[r2SCAN+rVV10] monoclinic SnSb4Se7 [P2_1/m], Sb-121 Mossbauer data: average isomer shift relative to InSb = -5.74 mm/s
[DFT-HSE06] monoclinic Ga2PdBr8 [C2/m]: theoretical E_gap = 2.64 eV
[DFT-r2SCAN] Ba7TiN6 [Pbcn]: mean Ba Bader volume = 26.5 Å3, mean Ti Bader volume = 8.8 Å3, mean N Bader volume = 19.8 Å3
[DFT-r2SCAN] tetragonal In2AgMg8 [P4/mmm]: G = 23.2 GPa, Young's modulus of elasticity = 59.3 GPa, Poisson ratio = 0.28, calculated density = 3.59 g/cc, modulus of hydrostatic compression = 45.2 GPa, Ranganathan–Ostoja-Starzewski anisotropy index = 0.34
[DFT-r2SCAN] Sr2AuAl6Si4 [R-3m]: optical dielectric constant (real part, 633 nm) = 14, absorptive part ε2 of the complex permittivity for 633 nm light = 10
[r2SCAN+rVV10] orthorhombic InYbRbSe3 [Cmcm]: magnitude of e²qQ/h at the In site = 188 MHz, position of the highest-frequency peak in the indium NQR spectrum = 30.6 MHz
[DFT-r2SCAN] hexagonal Rh3CaGeSi [P-6m2]: number of electrons in occupied 3p states per Si atom = 2.7, normalized first moment of the occupied Si 3p projected density of states about EF = -4.07 eV
[DFT-HSE06] monoclinic BiHo2Rb3S6 [C2/m] (remark: 4f levels left out): theoretical E_gap = 3.51 eV